Crystal  Symmetry  System  Functional  Remark  ¹⁷O A_iso [MHz]  Anisotropic part b of the ¹⁷O hyperfine interaction (A∥ = a_iso + 2b) [MHz]
HfO2  Pca21  F on O's site next to Ti on Hf's site, charge -1, spin 1, on the O site with 3 Hf at a mean 2.10 Å, about C1 symmetry, nucleus: O with 3 Hf at 2.09 to 2.18 Å and 1 Ti at 2.23 Å, 2.23 Å from the atom with the most spin  r²SCAN on HSE06 geometries  the electron may be partly the host's own; in a test radical the isotropic part was over 25% off the all-electron value  -0.70  0.95